Calculated properties

According to rigid-ion Morse (force field), Mg3Al2O6 (R3m, rhombohedral) (pressurized to 12 GPa) has a volume of 9.9 Å³ per atom.
According to r²SCAN, SnO2 (P21) has a theoretical direct gap Eg,dir of 2.684 eV. Measurements on SnO2 (rutile, P42/mnm) find a band gap of 3.5 eV.
At the PET-OMat-S (machine-learned potential) level, Mn2FeCo (Immm, orthorhombic) shows a volume of 11.2 Å³ per atom.
According to PET-OMAD-S (machine-learned potential), PZT 60/40 (Cm, monoclinic) (+1% uniaxial deformation along [100]) has an energy difference ΔE with respect to the unstrained lattice of 0.295 meV per atom and a tension-positive uniaxial stress of 0.699 GPa.